DFT results

[PBEsol on HSE06 geometries] diamond-cubic Ge, B–S defect pair (B_Ge–S_Ge), at the measured lattice, charge 0, spin 1/2, about Cs symmetry, nucleus: Ge with 3 Ge at 2.42 to 2.43 Å, with the most spin (remark: the isotropic part lacks core polarization): isotropic ⁷³Ge hyperfine coupling a = -73.3 MHz, axial ⁷³Ge hyperfine coupling b (A∥ = a + 2b) = -14.0 MHz